Calculated properties

Co3Ni3P2As4 (Cm), Co_P (q = 0) (next to 3 Co and 2 Ni), pure-element reservoirs, 24-atom supercell; MACE-MPA-0 (machine-learned potential); defect formation energy 1.85 eV